1. AgCu2SbTe4 (space group C2/m): MACE-MPA-0 (machine-learned potential) enthalpy of formation -0.02 eV/atom